Calculated properties

La3Si6N11 in P4bm; r²SCAN; ΔE_f: -1.53 eV/atom
GdOI in P4/nmm; r2SCAN+rVV10; net magnetic moment μ: 0.00 μB per atom
Ba2PCl in R-3m; r2SCAN+rVV10; net magnetic moment μ: 0.00 μB per atom
CsBaRh4Ge4 (cesium barium rhodium germanide) in Cmmm, (0 1 0) surface plane; r²SCAN; γ_surf: 0.55 J m⁻²
Li6Sr3Ta2O11 in Pmma; r²SCAN; hole polaron level above the VBM: 2.46 eV; E_ST(h⁺): 0.95 eV
Li2SnS3 (lithium tin sulfide) in C2/c, (0 0 1) surface plane; r2SCAN+rVV10; ionization energy (IE) calculated with a semilocal XC functional: 4.66 eV; electron affinity E_ea calculated with a semilocal XC functional: 2.88 eV
surface of HO–Si(O)(O)–Si–CCH dimers at a strain of −0.5%; r2SCAN ΔSCF with a full core hole; left-atom Si 2p core level shift: 2.65 eV; ΔE_B(Si 2p) of the right atom: 0.67 eV
CdPt3O6 in Cmmm; r²SCAN; ρ: 11.23 g/cm³; energy above the lowest-energy combination of other phases: -60 meV/atom; cohesive energy (E_coh): 4.35 eV/atom
chalcopyrite BeSiN2 in I-42d; HSE06; calculated lowest direct bandgap: 4.87 eV
ZnBe2O3 (zinc beryllium oxide) in Cc; HSE06; calculated E_g: 5.52 eV
NiRh2Te6 in P-31m; r²SCAN; net magnetic moment μ: 0.00 μB per atom
Sn17BSe35F in Cm; r2SCAN+rVV10; volume per atom: 26.1 Å³/atom